Simulation summary

dissociation of adsorbed CHCHC into adsorbed CCHC and H on Si/Ti-terminated C54 TiSi$_{2}$(131) (a < b < c setting) / RPBE//rev-vdW-DF2 / E$_{TS}$ − E$_{IS}$, with the adsorbed reactant as initial state: 1.03 eV
reaction Ti(Cp)* → Ti* + (Cp)* on Al-terminated γ-TiAl(110) / r²SCAN+rVV10//rev-vdW-DF2 (remark: the same calculation in rev-vdW-DF2 missed its lab check; the energy of spin polarization is rev-vdW-DF2's; the slab's lower magnetic state isn't used) / E$_{TS}$ − E$_{IS}$, with the adsorbed reactant as initial state: 2.72 eV